| Crystal | System | Method | Remark | Result |
|---|---|---|---|---|
| monoclinic HfO2 (P21/c) alloyed with C at 3.12% of the metal sites | fully relaxed, single Hf31CO64 SQS | r²SCAN+rVV10 | - | monoclinic angle 99.4 degrees; volume per cation site 34.35 Å³ |
| adsorbed CHCO on Ru(0001) with preadsorbed O at 11.8 atoms/nm² | 1.02 nm² surface supercell | rev-vdW-DF2 | an adsorbed state may be short-lived | net Bader charge on the adsorbate -0.06 e; work function change on adsorption -0.52 eV; highest harmonic wavenumber of the adsorbate 2958 cm-1 |
| a free-standing (110) film of 8 cation layers cut from polar orthorhombic (Pca21) HfO2 | polar axis c, with 1 NH3 taken up on each face per 36 Å² cell | one-shot HSE06 on r²SCAN+rVV10 orbitals and geometries | not checked against measurements | surface energy (mean of both faces, relative to the crystal and free NH3 at 0 K) 1.02 J/m2; energy relative to the bulk monoclinic (P21/c) phase and free NH3 at 0 K 361.8 meV per cation; energy of the crystal that it was cut from relative to the bulk monoclinic (P21/c) phase 71.9 meV per cation; energy change from the bare film (per NH3 taken up, negative if favorable) -1.489 eV |
| α-cristobalite SiO2(101) with 4.9 single silanols per nm² | surface O atom (bonded to Si, and to Mo of the adsorbate; 0.4 Å below the adsorbate-free surface's top heavy atom) beside the adsorbed product of the step O-H* + MoCl5 → O-MoCl4* + HCl, coverage 0.61 per nm² | PBEsol ΔSCF on r²SCAN+rVV10 geometries | its lab check passed, but had no case like this; the product may have lower forms | core-level O 1s binding energy (from the vacuum level of the adsorbate-free surface, calibrated to one measured line) 538.55 eV; core-level O 1s binding-energy shift (relative to the substrate's own line) 0.61 eV |
| Si substituting for Co at the coincidence interface of Si-terminated CoSi2(111) with N-terminated WC-type TaN(0001) | one antisite atom per 0.86 nm², 7:12 coincidence of surface cells, 10.9° rotation, TaN strained by -2.2% and -2.2% | DFT-r2SCAN | this method missed its lab check; an idealized interface, with no sites tried inside the TaN; a lower structure may exist; the clean interface may be only metastable; the conductor would break within itself first; the fracture surfaces are metastable | Rice-Wang change in the work of separation per antisite atom (negative if embrittling) (antisite atom on the CoSi2 fracture surface) -0.43 eV; change in the work of separation per area (antisite atom on the CoSi2 fracture surface) -0.08 J/m² |
| low-density amorphous structure of InGaZnO4 at 4.75 grams per cubic centimetre | O atom (neighbours Ga at 1.79 Å (which has 4 O), In at 2.09 Å (5 O), In at 2.21 Å (4 O); 2.82 Å from the defect) at an O vacancy (charge 0; the missing O was bonded to 1 In, 1 Ga and 1 Zn; nearest metals In at 1.5 Å, Zn at 1.7 Å, Ga at 2.7 Å, Zn at 2.9 Å and Zn at 3.5 Å) | DFT-r2SCAN | not checked against measurements; a learned potential made the glass; includes a lasting rearrangement of the glass; with the core hole its sign may differ | initial-state O 1s binding-energy shift (relative to its element's mean in the defect-free film) -0.62 eV; initial-state O 1s binding-energy shift (relative to the same atom without the defect) -0.62 eV |
| 2-atom Ru cluster on TiN(111), with a full layer of O in the places of the next N, and H on one O in three | - | r²SCAN+rVV10 | an idealized termination; this method missed its lab check; reactions weren't searched for, so a lower one may exist | energy of a form that breaks surface bonds, relative to the lowest intact form -2.12 eV |
| the gas-phase dissociative ionization e⁻ + ReO2(OMe) → ReO2 + OCH3⁺ (rearranged) + 2 e⁻ | - | CCSD(T)//ωB97X-D3(BJ) | not checked against measurements; some of this molecule's thresholds have a large triples correction | thermochemical threshold energy at 0 K 12.03 eV |